Simulation summary

monoclinic Pd3Pt3AlIn [C2/m] | optB88-vdW | calculated band gap 0.0 eV
Ti2InN [R-3m], (11-20) surface, 9.2 Å film | r²SCAN+SOC | surface energy 1.8 J/m2
trigonal TaSn4S7Se3 [P3m1], neutral native S interstitial, 45-atom cell | r²SCAN+D3(BJ) | density of states within about 0.4 eV of the Fermi level 0.159 states/eV per atom
monoclinic HgZn3SSe3 [Cm], (010) facet, 4.0 Å film | DFT-r2SCAN | surface energy 0.3 J/m2
monoclinic La6AuGa [C2/m], Zn on the Au site, 1 in 4 | DFT-r2SCAN | density of states within about 0.4 eV of the Fermi level 0.960 states/eV per atom
rhombohedral Hg3ZnSe2Te2 [R3m], (11-20) facet, 8.8 Å film | HISS | calculated smallest direct gap 1.764 eV
rhombohedral Ba2MgAu [R3m], (11-20) facet, 19.0 Å film | HISS | calculated band gap 0.0 eV
hexagonal V3WB8 [P6/mmm] | DFT (LDA) | density of states within about 0.4 eV of the Fermi level 0.443 states/eV per atom
monoclinic MgPb3S4 [C2/m] | DFT-HSE06 | calculated widest gap near the Fermi level 0.574 eV | calculated gap between filled and empty levels 0.574 eV
monoclinic FrSeO2F [P21/m], (010) facet, 13.2 Å film | r²SCAN+D3(BJ)-ATM | surface energy 0.3 J/m2
hexagonal CaAuSb [P63mc] | DFT-r2SCAN (remark: without LO-TO splitting) | highest zone-center phonon 212 cm-1
monoclinic Rb2AcLaSe4 [P2/m], Y on the La site, 1 in 4 | PET-OMat-S (machine-learned potential) | substitution energy 0.4 eV